Computed values

1. tetragonal NiZn (110), 5.7 Å film: DFT (LDA) work function 4.6 eV
2. LiNbO3-type lithium metatantalate (11-20), 5.2 Å film: PET-OMAD-S (machine-learned potential) surface energy 1.1 J/m²
3. Nb4Co4SnPb3 in #215: PW91 mean electron mass 1.37 electron masses
4. MgCd2ZnSe4 in #82: PBEsol+U hole mass (harmonic mean over directions) 0.273 m_e
5. CrMoN2 in #156: SevenNet-0 (machine-learned potential) energy of formation -0.4 eV per atom
6. ordered Ge0.75Si0.25 in #1, Al_Ge center (site 1 of 9), 1 in 18: DFT-r2SCAN lattice constant a 3.979 Å, lattice constant b 6.849 Å, lattice constant c 10.54 Å, mean distance from the doped site to its 4 nearest neighbours 2.439 Å, change in volume per atom 0.667 %
7. Ge2N2O in #36: PBE+D3(BJ) (remark: doubtful: it includes the strain energy of another functional's geometry) energy of formation -0.5 eV per atom
8. Si2CGe (11-20) in #160, 6.9 Å film: DFT-PBE work function 4.5 eV